According to r2SCAN+U+rVV10, CdMn3Br8 in R-3m has a mean Bader charge on cadmium atoms of 1.08 e, a mean Bader charge on manganese atoms of 1.35 e and a mean Bader charge on bromine atoms of -0.64 e. According to r2SCAN+rVV10, La<sub>3</sub>BiS<sub>6</sub> in Cmc2<sub>1</sub> has a mean Bader charge on lanthanum atoms of 1.94 e, a mean Bader charge on bismuth atoms of 1.29 e and a mean Bader charge on sulfur atoms of -1.19 e. At the DFT (r2SCAN) level, KBiO<sub>2</sub> in C2/c shows a mean Bader charge on potassium atoms of 0.84 e, a mean Bader charge on bismuth atoms of 1.71 e and a mean Bader charge on oxygen atoms of -1.27 e. According to DFT (r2SCAN), CrTa<sub>3</sub>S<sub>6</sub> in P6<sub>3</sub>22 has a mean Bader charge on chromium atoms of 1.32 e, a mean Bader charge on tantalum atoms of 1.65 e and a mean Bader charge on sulfur atoms of -1.04 e. According to r2SCAN+rVV10, MnZr<sub>6</sub>I<sub>12</sub> in R-3 has a mean Bader charge on manganese atoms of -2.15 e, a mean Bader charge on zirconium atoms of 1.56 e and a mean Bader charge on iodine atoms of -0.60 e. According to DFT (r2SCAN), PtInTeO<sub>6</sub> in P4<sub>2</sub>nm has a mean Bader charge on platinum atoms of 1.62 e, a mean Bader charge on indium atoms of 2.02 e, a mean Bader charge on tellurium atoms of 2.96 e and a mean Bader charge on oxygen atoms of -1.10 e. According to r2SCAN+rVV10, SnH<sub>3</sub>SBr<sub>3</sub> in Pmc2<sub>1</sub> has a mean Bader charge on tin atoms of 1.18 e, a mean Bader charge on hydrogen atoms of 0.16 e, a mean Bader charge on sulfur atoms of 0.22 e and a mean Bader charge on bromine atoms of -0.63 e. At the DFT (r2SCAN) level, YZrSi<sub>2</sub> in Pmc2<sub>1</sub> shows a mean Bader charge on yttrium atoms of 1.51 e, a mean Bader charge on zirconium atoms of 1.26 e and a mean Bader charge on silicon atoms of -1.38 e. According to DFT (r2SCAN), ZrCoRhGa in F-43m has a mean Bader charge on zirconium atoms of 1.59 e, a mean Bader charge on cobalt atoms of -0.39 e, a mean Bader charge on rhodium atoms of -1.27 e and a mean Bader charge on gallium atoms of 0.07 e. At the DFT (r2SCAN) level, tetragonal PdRuY2C in No. 123 shows a mean Bader charge on yttrium atoms of 1.76 e, a mean Bader charge on ruthenium atoms of -0.48 e, a mean Bader charge on palladium atoms of -1.45 e and a mean Bader charge on carbon atoms of -1.58 e. At the r2SCAN+rVV10 level, C<sub>9</sub>H<sub>6</sub>O<sub>3</sub>W in P2<sub>1</sub>/m shows a mean Bader charge on tungsten atoms of 1.48 e, a mean Bader charge on hydrogen atoms of 0.12 e, a mean Bader charge on carbon atoms of 0.16 e and a mean Bader charge on oxygen atoms of -1.23 e. At the DFT (r2SCAN) level, Y2Ga2Te in R-3m shows a mean Bader charge on yttrium atoms of 1.68 e, a mean Bader charge on gallium atoms of -0.97 e and a mean Bader charge on tellurium atoms of -1.42 e. At the DFT (r2SCAN) level, K<sub>3</sub>WN<sub>3</sub> in Cmcm shows a mean Bader charge on potassium atoms of 0.79 e, a mean Bader charge on tungsten atoms of 2.33 e and a mean Bader charge on nitrogen atoms of -1.57 e. At the r2SCAN+rVV10 level, AgXeF<sub>9</sub> in I4/m shows a mean Bader charge on silver atoms of 1.55 e, a mean Bader charge on xenon atoms of 3.40 e and a mean Bader charge on fluorine atoms of -0.55 e. At the DFT (r2SCAN) level, YPtZn in Pnma shows a mean Bader charge on yttrium atoms of 1.75 e, a mean Bader charge on platinum atoms of -1.81 e and a mean Bader charge on zinc atoms of 0.06 e. According to DFT (r2SCAN), NbB2 in I41/amd has a mean Bader charge on niobium atoms of 1.44 e and a mean Bader charge on boron atoms of -0.72 e.